{"formula": "Zr2Se", "sg": "P63/mmc", "case": "(11-20) surface, 6.9 Å film", "xc": "r2SCAN+SOC", "density of states within about 0.2 eV of the Fermi level [states/eV per atom]": 0.859}
{"formula": "orthorhombic MgY3Pd2CuAl2", "sg": "#38", "xc": "HSEsol", "density of states within about 0.2 eV of the Fermi level [states/eV per atom]": 0.493}
{"formula": "(11-20)-oriented 4H-Ag surface", "case": "4.3 Å thin film", "xc": "SCC-DFTB (tight binding)", "density of states within about 0.2 eV of the Fermi level [states/eV per atom]": 0.504}
{"formula": "(100)-oriented monoclinic Ca3Cu2Al7 surface", "sg": "#12", "case": "13.5 Å thin film", "xc": "HSE06", "density of states within about 0.2 eV of the Fermi level [states/eV per atom]": 0.359}
{"formula": "(110)-oriented tetragonal Pt3AgGa2 surface", "sg": "#123", "case": "8.1 Å thin film", "xc": "r2SCAN", "density of states within about 0.2 eV of the Fermi level [states/eV per atom]": 0.353}
{"formula": "(100)-oriented tetragonal BaRhPtIn2 surface", "sg": "#129", "case": "7.0 Å thin film", "xc": "r2SCAN+SOC", "density of states within about 0.2 eV of the Fermi level [states/eV per atom]": 0.478}
{"formula": "(110)-oriented tetragonal TaNbMo2 surface", "sg": "#123", "case": "4.5 Å thin film", "xc": "optB88-vdW", "density of states within about 0.2 eV of the Fermi level [states/eV per atom]": 1.416}
{"formula": "(100)-oriented tetragonal WRh4Pt4 surface", "sg": "#139", "case": "8.2 Å thin film", "xc": "rMS-RPBEl", "density of states within about 0.2 eV of the Fermi level [states/eV per atom]": 1.497}
{"formula": "(11-20)-oriented rhombohedral Pt3Ni5 surface", "sg": "#160", "case": "4.0 Å thin film", "xc": "PBEsol", "density of states within about 0.2 eV of the Fermi level [states/eV per atom]": 1.762, "spin polarisation near the Fermi level [%]": -71.06, "largest spin moment on one atom [μB]": 0.956}
{"formula": "(110)-oriented tetragonal ScNi2Zn surface", "sg": "#123", "case": "11.0 Å thin film", "xc": "TM", "density of states within about 0.2 eV of the Fermi level [states/eV per atom]": 0.478}
{"formula": "HfNbS2Te2", "sg": "P2/m", "xc": "HSE06+D3(BJ)", "density of states within about 0.2 eV of the Fermi level [states/eV per atom]": 0.445}
{"formula": "tetragonal Ti2W2CN", "sg": "#119", "xc": "HSE06", "density of states within about 0.2 eV of the Fermi level [states/eV per atom]": 0.534}
{"formula": "AgCu", "sg": "P4/nmm", "case": "(101) surface, 8.3 Å film", "xc": "HSE06", "density of states within about 0.2 eV of the Fermi level [states/eV per atom]": 0.238}
{"formula": "(0001)-oriented trigonal In2Te surface", "sg": "#164", "case": "16.6 Å thin film", "xc": "r2SCAN+SOC", "density of states within about 0.2 eV of the Fermi level [states/eV per atom]": 0.348}
{"formula": "WPd3Cu2", "sg": "P4/mmm", "case": "(110) surface, 7.8 Å film", "xc": "r2SCAN", "remark": "doubtful", "density of states within about 0.2 eV of the Fermi level [states/eV per atom]": 0.681}
{"formula": "Ta2Nb", "case": "slab model of the (10-10) surface, thickness ≈ 12 Å, indexed as {211} in the underlying cubic cell, Zr substituted for the outermost Ta", "xc": "PBEsol", "density of states within about 0.2 eV of the Fermi level [states/eV per atom]": 1.376}
{"formula": "(100)-oriented tetragonal ThOsSi3 surface", "sg": "#107", "case": "10.5 Å thin film", "xc": "r2SCAN", "density of states within about 0.2 eV of the Fermi level [states/eV per atom]": 0.374}
{"formula": "(010)-oriented orthorhombic PtNi2B surface", "sg": "#63", "case": "8.3 Å thin film", "xc": "PBEsol", "density of states within about 0.2 eV of the Fermi level [states/eV per atom]": 0.708}
{"formula": "(11-20)-oriented rhombohedral Ba2CaBiO6 surface", "sg": "#148", "case": "6.1 Å thin film", "xc": "r2SCAN", "density of states within about 0.2 eV of the Fermi level [states/eV per atom]": 1.202}
{"formula": "tetragonal Ti4VIr3", "sg": "#139", "xc": "r2SCAN", "density of states within about 0.2 eV of the Fermi level [states/eV per atom]": 0.432}
{"formula": "tetragonal U2N2Te", "sg": "#139", "xc": "mBEEF", "density of states within about 0.2 eV of the Fermi level [states/eV per atom]": 1.079, "spin polarisation near the Fermi level [%]": 100, "largest spin moment on one atom [μB]": 1.987}
{"formula": "(110)-oriented tetragonal Zr3Mn2Au surface", "sg": "#123", "case": "4.5 Å thin film", "xc": "PBEsol", "remark": "doubtful", "density of states within about 0.2 eV of the Fermi level [states/eV per atom]": 0.964}
{"formula": "(100)-oriented tetragonal Co6Pd surface", "sg": "#139", "case": "5.1 Å thin film", "xc": "vdW-DF", "remark": "doubtful: the cells may differ in a second way, such as a distortion that only some of them made, so their differences needn't come from the stated change", "density of states within about 0.2 eV of the Fermi level [states/eV per atom]": 1.104, "spin polarisation near the Fermi level [%]": -73.04}
{"formula": "Pd4Te", "sg": "P-421c", "case": "(001) surface, 8.6 Å film", "xc": "r2SCAN", "density of states within about 0.2 eV of the Fermi level [states/eV per atom]": 0.757}
{"formula": "TiRuRhZn", "case": "slab model of the (110) surface, roughly 9 Å in thickness, outermost Rh sites occupied by Co", "xc": "HSE06", "density of states within about 0.2 eV of the Fermi level [states/eV per atom]": 0.484}
{"formula": "(001)-oriented orthorhombic Y6CoCu5 surface", "sg": "#71", "case": "21.6 Å thin film", "xc": "PBEsol", "density of states within about 0.2 eV of the Fermi level [states/eV per atom]": 0.798}
{"formula": "tetragonal Sc4AsS3", "sg": "#139", "xc": "r2SCAN+D3(BJ)-ATM", "density of states within about 0.2 eV of the Fermi level [states/eV per atom]": 0.464}
{"formula": "HfTi4N4", "sg": "I4/m", "case": "(001) surface, 4.2 Å film", "xc": "EV93", "remark": "doubtful", "density of states within about 0.2 eV of the Fermi level [states/eV per atom]": 0.508}
{"formula": "(10-11)-oriented rhombohedral Fe3Ga2 surface", "sg": "#166", "case": "16.7 Å thin film", "xc": "PBEsol", "density of states within about 0.2 eV of the Fermi level [states/eV per atom]": 0.757, "spin polarisation near the Fermi level [%]": -38.72, "largest spin moment on one atom [μB]": 2.308}
{"formula": "cubic Rh2ZnGe", "sg": "#225", "xc": "HSE12s", "density of states within about 0.2 eV of the Fermi level [states/eV per atom]": 0.298, "mean Fermi velocity [10⁵ m/s]": 5.661}
{"formula": "(100)-oriented tetragonal CaTiIr2Ge surface", "sg": "#119", "case": "4.0 Å thin film", "xc": "HSE12s", "density of states within about 0.2 eV of the Fermi level [states/eV per atom]": 0.600}
{"formula": "orthorhombic Tm2Ni2Al", "sg": "#71", "xc": "PBEsol+SOC", "density of states within about 0.2 eV of the Fermi level [states/eV per atom]": 4.033, "largest spin moment on one atom [μB]": 1.175, "largest orbital moment on one atom, in size [μB]": 2.243}